MnTiVS4 in Cm
functional: r²SCAN
net spin moment: 0.47 μB per atom